Within HISS, a V_O–2H complex near the a-Al2O3/β-Ga2O3(-201) interface (3.3 Å into the β-Ga2O3 from interface 1) (remark: one site in one model; not checked against measurements) is found to have an E_bind(2 H) referenced to free atoms, positive for binding, q = +1 for both initial and final states of 3.64 eV, an E_bind(2 H) referenced to free atoms, positive for binding, q = 0 for both initial and final states of 4.10 eV and a binding energy (positive if bound) relative to 2 free H atoms (Fermi level at the CBM of β-Ga2O3) of 4.10 eV. the V_N + 2H defect close to the interface of Si3N4 on the polar faces of GaN (1.5 Å into the amorphous Si3N4 from interface 1, the Ga face, (0001), of GaN against Si3N4) was studied in HSE06 (remark: one site in one model; the defect moves or rebonds away from this site; the passivant doesn't stay bonded at the defect; not checked against measurements), where its binding energy w.r.t. 2 gas-phase H atoms (positive when bound), Fermi level at the valence band edge of GaN equals 7.91 eV.